DFT results

The Au_Cu defect in PbCuF6 (space group #2) (substitution level 1/4) was studied in GGA-PBEsol, where its largest spin moment on one atom equals 0.668 μB.

Within r²SCAN, a (010) film of Ba3Cu2O5 (about 8 Å thick (on the ordered crystal's own axes), with Pb for the outermost Ba) is found to have a largest spin moment on one atom of 0.265 μB.